Calculated properties

Rb2Ca2BiP (P4mm)
functional: r2SCAN shifted to the HSE06 gap + SOC
refractive index at 589 nm (E ⊥ c): 3.01
n<sub>c</sub>(589 nm): 3.24

Cd(HF<sub>2</sub>)<sub>2</sub> (Fddd, No. 70)
functional: r2SCAN shifted to the HSE06 gap
refractive index at 589 nm for light polarized along a: 1.50
real part of the refractive index for E ∥ b at 589 nm: 1.48
n<sub>c</sub>(589 nm): 1.44

Ca<sub>6</sub>Al<sub>3</sub>Si<sub>8</sub>N<sub>18</sub> (P1, No. 1)
functional: r2SCAN shifted to the HSE06 gap
n (λ = 589 nm, E at 40° to b): 1.87
n(589 nm) at 23° from c: 2.06
RI at 589 nm (vibration direction 27° from a): 2.15

KOH·4H2O (P21/c)
functional: r2SCAN+rVV10 shifted to the HSE06 gap
RI at 589 nm (vibration direction 33° from a): 1.45
n(589 nm) at 42° from c: 1.47
real part of the refractive index for E ∥ b at 589 nm: 1.47

Ba<sub>2</sub>La<sub>2</sub>NiW<sub>2</sub>O<sub>12</sub> (R-3m, No. 166)
functional: r2SCAN+U shifted to the HSE06 gap
refractive index at 589 nm (E ⊥ c): 2.25
n<sub>c</sub>(589 nm): 2.17

C<sub>12</sub>H<sub>15</sub>Br<sub>3</sub> (P-1, No. 2)
functional: r2SCAN+rVV10 shifted to the HSE06 gap
RI at 589 nm (vibration direction 19° from a): 1.75
n(589 nm) at 42° from c: 1.94
n (λ = 589 nm, E at 25° to b): 1.95

ZnSeO<sub>4</sub> (Pmn2<sub>1</sub>, No. 31)
functional: r2SCAN shifted to the HSE06 gap
refractive index at 589 nm for light polarized along a: 1.82
real part of the refractive index for E ∥ b at 589 nm: 1.89
n<sub>c</sub>(589 nm): 1.89

AuSbTe (C2/c, No. 15)
functional: r2SCAN+rVV10 shifted to the HSE06 gap
refractive index at 589 nm nearly normal to the ab plane: 4.46
RI at 589 nm (vibration direction 6° from a): 4.11
real part of the refractive index for E ∥ b at 589 nm: 4.57

BiSb<sub>3</sub>Te<sub>6</sub> (Cm, No. 8)
functional: r2SCAN+rVV10 shifted to the HSE06 gap
real part of the refractive index for E ∥ b at 589 nm: 5.41
n(589 nm, E ⊥ ab): 5.56
refractive index at 589 nm for light polarized along a: 7.57

UH4C8O6 (P-1)
functional: r2SCAN+rVV10 shifted to the HSE06 gap
RI at 589 nm (vibration direction 57° from a): 1.64
RI at 589 nm (vibration direction 39° from a): 2.02
n(589 nm) at 39° from c: 2.05

BiBr2F (Immm)
functional: r2SCAN+rVV10 shifted to the HSE06 gap
refractive index at 589 nm for light polarized along a: 2.53
real part of the refractive index for E ∥ b at 589 nm: 1.86
n<sub>c</sub>(589 nm): 2.40

RbLi2InBr6 (R-3)
functional: r2SCAN+rVV10 shifted to the HSE06 gap
refractive index at 589 nm (E ⊥ c): 1.81
n<sub>c</sub>(589 nm): 1.78

Li<sub>2</sub>BaPa<sub>2</sub>O<sub>7</sub> (I4/mmm, No. 139)
functional: r2SCAN shifted to the HSE06 gap + SOC
refractive index at 589 nm (E ⊥ c): 1.94
n<sub>c</sub>(589 nm): 1.99

C<sub>26</sub>H<sub>34</sub>Br<sub>2</sub>N<sub>2</sub> (P-1, No. 2)
functional: r2SCAN+rVV10 shifted to the HSE06 gap
n (λ = 589 nm, E at 27° to b): 1.59
RI at 589 nm (vibration direction 38° from a): 1.75
n(589 nm) at 39° from c: 1.86

RbFeBr<sub>3</sub> (P-1, No. 2)
functional: r2SCAN+U+rVV10 shifted to the HSE06 gap
RI at 589 nm (vibration direction 30° from a): 1.79
n(589 nm) at 22° from c: 1.83
n (λ = 589 nm, E at 29° to b): 1.85

36H-SiC
functional: r2SCAN shifted to the HSE06 gap
refractive index at 589 nm (E ⊥ c): 2.56
n<sub>c</sub>(589 nm): 2.60
experiment: SiC (6H, P63mc): refractive index 2.68 (at 620 nm, along c, 293 K); SiC (phase not stated): refractive index 2.648 (at 589 nm, in the basal plane)

MoSeS (P-6m2, No. 187)
functional: r2SCAN+rVV10 shifted to the HSE06 gap
refractive index at 589 nm (E ⊥ c): 5.15
n<sub>c</sub>(589 nm): 3.38

C<sub>17</sub>H<sub>17</sub>FO<sub>2</sub> (P-1, No. 2)
functional: r2SCAN+rVV10 shifted to the HSE06 gap
n(589 nm) at 29° from c: 1.60
RI at 589 nm (vibration direction 29° from a): 1.80
n (λ = 589 nm, E at 4° to b): 1.90

NH<sub>4</sub>(C<sub>2</sub>HO<sub>4</sub>)(C<sub>2</sub>H<sub>2</sub>O<sub>4</sub>)·2H<sub>2</sub>O (P-1, No. 2)
functional: r2SCAN+rVV10 shifted to the HSE06 gap
RI at 589 nm (vibration direction 29° from a): 1.48
n(589 nm) at 18° from c: 1.59
n (λ = 589 nm, E at 40° to b): 1.67

Ba<sub>2</sub>UO<sub>2</sub>N<sub>2</sub> (I4/mmm, No. 139)
functional: r2SCAN shifted to the HSE06 gap
refractive index at 589 nm (E ⊥ c): 3.10
n<sub>c</sub>(589 nm): 2.35

Er<sub>2</sub>ZrS<sub>5</sub> (Pnma, No. 62)
functional: r2SCAN shifted to the HSE06 gap
refractive index at 589 nm for light polarized along a: 3.03
real part of the refractive index for E ∥ b at 589 nm: 3.12
n<sub>c</sub>(589 nm): 3.03

Sr<sub>13</sub>Y<sub>6</sub>F<sub>43</sub> (R3, No. 146)
functional: r2SCAN shifted to the HSE06 gap
refractive index at 589 nm (E ⊥ c): 1.88
n<sub>c</sub>(589 nm): 1.65

NaGaP (C2/m, No. 12)
functional: r2SCAN shifted to the HSE06 gap
refractive index at 589 nm nearly normal to the ab plane: 3.12
real part of the refractive index for E ∥ b at 589 nm: 3.47
RI at 589 nm (vibration direction 4° from a): 3.72

LiAgPuO4 (Imma)
functional: r2SCAN shifted to the HSE06 gap
refractive index at 589 nm for light polarized along a: 2.54
real part of the refractive index for E ∥ b at 589 nm: 3.18
n<sub>c</sub>(589 nm): 2.62

K<sub>2</sub>HgSn (Cmcm, No. 63)
functional: r2SCAN shifted to the HSE06 gap
refractive index at 589 nm for light polarized along a: 2.15
real part of the refractive index for E ∥ b at 589 nm: 5.34
n<sub>c</sub>(589 nm): 4.72

CaTe<sub>2</sub>O<sub>5</sub> (Pbcn, No. 60)
functional: r2SCAN shifted to the HSE06 gap
refractive index at 589 nm for light polarized along a: 1.95
real part of the refractive index for E ∥ b at 589 nm: 2.00
n<sub>c</sub>(589 nm): 1.97

Sr<sub>5</sub>Si<sub>2</sub>N<sub>6</sub> (C2/m, No. 12)
functional: r2SCAN shifted to the HSE06 gap
n(589 nm) at 24° from c: 2.20
RI at 589 nm (vibration direction 35° from a): 2.26
real part of the refractive index for E ∥ b at 589 nm: 2.28

InS (P63/mmc)
functional: r2SCAN+rVV10 shifted to the HSE06 gap
refractive index at 589 nm (E ⊥ c): 2.72
n<sub>c</sub>(589 nm): 2.93

gamma-In<sub>2</sub>Se<sub>3</sub>
functional: r2SCAN+rVV10 shifted to the HSE06 gap
refractive index at 589 nm (E ⊥ c): 3.04
n<sub>c</sub>(589 nm): 2.85

Rb<sub>2</sub>(SH)I (P2<sub>1</sub>/m, No. 11)
functional: r2SCAN+rVV10 shifted to the HSE06 gap
n(589 nm) at 29° from c: 1.72
real part of the refractive index for E ∥ b at 589 nm: 1.73
RI at 589 nm (vibration direction 20° from a): 1.74

Tl(NH<sub>3</sub>)<sub>2</sub>Br (C2/c, No. 15)
functional: r2SCAN+rVV10 shifted to the HSE06 gap
589 nm index of refraction with vibration direction approximately normal to (100): 1.85
real part of the refractive index for E ∥ b at 589 nm: 1.90
n(589 nm) at 4° from c: 1.93

Cs<sub>2</sub>HfI<sub>5</sub>Cl (I4mm, No. 107)
functional: r2SCAN+rVV10 shifted to the HSE06 gap
refractive index at 589 nm (E ⊥ c): 2.15
n<sub>c</sub>(589 nm): 2.08